Simulation summary

15R-ZnS(11-20) surface (5.7-Å-thick slab) was studied in GGA-PBEsol, where its electron affinity (EA) equals 3.5 eV. Measurements on ZnS (phase not stated) find an electron affinity of 3.9 eV (300 K).
Within PBE+D4, a 2D form of Sb2Te3 in R-3m, rhombohedral (2-layer) is found to have an electron affinity (EA) of 4.3 eV.
Within r2SCAN+D3(BJ), a 2D form of ScAlSe3 in P3m1, trigonal (layer count 1) (remark: doubtful) is found to have an electron affinity (EA) of 3.0 eV.
Within PBE0@PBE, rock-salt CaO(110) surface in Fm-3m, cubic (13.7-Å-thick slab) is found to have an electron affinity (EA) of 0.9 eV. Experimentally, CaO (Fm-3m) has an electron affinity of 1 eV.
Rb2SnF6(10-10) surface in P-3m1, trigonal (16.1-Å-thick slab) was studied in GGA-PBE, where its electron affinity (EA) equals 2.3 eV.
Rb2CaH4(001) surface in I4/mmm, tetragonal (21.9-Å-thick slab) was studied in HSE06@PBE, where its electron affinity (EA) equals 0.6 eV.
Within WC, TiO2(001) surface in Pnma, orthorhombic (18.1-Å-thick slab) is found to have an electron affinity (EA) of 3.9 eV. In the lab, TiO2 (phase not stated) shows an electron affinity of 3.9 eV.
Within PBEsol+D3, beta-Si3N4(0001) surface in P6_3/m, hexagonal (4.4-Å-thick slab) is found to have an electron affinity (EA) of 4.7 eV. As measured, Si3N4 (amorphous) has an electron affinity of 2.1 eV.
Within rev-vdW-DF2, a 2D form of Tl2ClI in Amm2, orthorhombic (3-layer) (remark: doubtful) is found to have an electron affinity (EA) of 3.6 eV.
Within DFT-LDA, a sheet of PbPTe3 in R-3 (2 layers) is found to have an electron affinity (EA) of 4.4 eV.
Within GGA-PBEsol, SnGe(11-20) surface in R-3m, rhombohedral (d_slab = 4.4 Å, hydrogen termination) is found to have an electron affinity (EA) of 3.4 eV.
Within LAK, Pb2SSe(100) surface in P4/nmm, tetragonal (8.5-Å-thick slab) is found to have an electron affinity (EA) of 3.2 eV.
Within GGA-PBEsol, InGaNAs(11-20) surface in P3m1, trigonal (7.5-Å-thick slab) is found to have an electron affinity (EA) of 4.5 eV.
Within GGA-PBE, Ge2Si(100) surface in Pmn2_1, orthorhombic (d_slab = 4.0 Å, hydrogen termination) is found to have an electron affinity (EA) of 3.0 eV.
Within r2SCAN+rVV10, a 2D form of Sb2S3 in Pnma, orthorhombic (2-layer) is found to have an electron affinity (EA) of 4.1 eV.
Si2N2O(110) surface in Cmc2_1, orthorhombic (9.4-Å-thick slab) was studied in GGA-PBEsol, where its electron affinity (EA) equals 3.1 eV.
Sc2TaNbO8(010) surface in Cmmm, orthorhombic (6.9-Å-thick slab) was studied in r2SCAN+D3(BJ)-ATM, where its electron affinity (EA) equals 3.8 eV.
Al6As5P(10-10) surface in P31m, trigonal (6.0-Å-thick slab) was studied in WC, where its electron affinity (EA) equals 4.4 eV.
Within GGA-PBEsol, the (010) surface of SnSi5 in Imm2 (17.8 Å film, hydrogen-capped) is found to have an electron affinity (EA) of 3.8 eV.
Within r²SCAN, Si2CGe(11-20) surface in P3m1, trigonal (6.9-Å-thick slab) is found to have an electron affinity (EA) of 4.5 eV.
Within r²SCAN, K4HgP2(11-20) surface in R-3m, rhombohedral (14.0-Å-thick slab) is found to have an electron affinity (EA) of 2.0 eV.
The (010) surface of Ge4SSeTe2 in Cm (10.0 Å film) was studied in GGA-PBE, where its electron affinity (EA) equals 4.0 eV.
A slab model of the (100) surface of HfTiO4 (thickness t ≈ 8 Å) was studied in r²SCAN, where its electron affinity (EA) equals 3.7 eV.
Within r²SCAN, the (010) surface of FeAsS in P21/c (11.2 Å film) (remark: doubtful) is found to have an electron affinity (EA) of 4.7 eV.
Within DFT-LDA, CdZnSe2(010) surface in Cm, monoclinic (10.3-Å-thick slab) is found to have an electron affinity (EA) of 4.2 eV.
rock-salt AgCl(001) surface in Fm-3m, cubic (16.8-Å-thick slab) was studied in GGA-PBE, where its electron affinity (EA) equals 4.5 eV. In the lab, AgCl (Fm-3m) shows an electron affinity of 3 eV.
A 2D form of Hf3ZrSSe7 in Cm, monoclinic (layer count 1) was studied in PW91, where its electron affinity (EA) equals 5.2 eV.
The (11-20) surface of GeSnSSe in R3m (8.0 Å film) was studied in DFT-LDA, where its electron affinity (EA) equals 4.1 eV.
The (11-20) surface of BeZnO2 in P3m1 (5.9 Å film) was studied in HSE06@PBE, where its electron affinity (EA) equals 3.3 eV.
Within DFT-LDA, a 2D form of SbBr3 in R-3, rhombohedral (2-layer) is found to have an electron affinity (EA) of 4.3 eV.
Within optB86b-vdW, Ta2O5(010) surface in Pmmn, orthorhombic (6.6-Å-thick slab) is found to have an electron affinity (EA) of 3.9 eV. Measurements on Ta2O5 (phase not stated) find an electron affinity of 3.3 eV.
Within r²SCAN, MgCdSSe(11-20) surface in P3m1, trigonal (8.3-Å-thick slab) is found to have an electron affinity (EA) of 3.7 eV.